Within GGA-PBEsol, ScPO4 (space group I-4) is found to have a polycrystalline shear modulus in the Voigt-Reuss-Hill approximation of 14.66 GPa, a VRH-averaged elastic modulus E of 40.59 GPa, a C11 of 82.47 GPa, a C12 of 38.04 GPa and a C13 of 52.80 GPa.